DFT results

compound	space group	system	theory	remark	result
Rh<sub>3</sub>La<sub>7</sub>	P6<sub>3</sub>mc	Sr<sub>La</sub> (site 2 of 3), 1 of 28 replaced	r2SCAN	-	a 10.13 angstrom; lattice parameter c 6.630 angstrom; mean distance between the dopant and its 2 nearest neighbours 3.127 angstrom; relative variation of the volume per atom 0.866 %
GaAuLa<sub>6</sub>	C2/m	Li<sub>Au</sub>, 1 of 4 replaced	r2SCAN	doubtful: the cells may differ in a second way, such as a distortion that only some of them made, so their differences needn't come from the stated change	a 7.609 angstrom; unit-cell parameter b 7.654 angstrom; lattice parameter c 9.535 angstrom; relative variation of the volume per atom 2.806 %